DFT results

Mn4RhPd3 in Pmmm by DFT-r2SCAN -> ⟨V_Bader⟩(Mn) 11.3 Å³, ⟨V_Bader⟩(Rh) 17.6 Å³, ⟨V_Bader⟩(Pd) 17.8 Å³
Rh5Ga4Sn in P4/mmm by DFT-r2SCAN -> ⟨V_Bader⟩(Rh) 16.5 Å³, ⟨V_Bader⟩(Ga) 10.9 Å³, ⟨V_Bader⟩(Sn) 16.1 Å³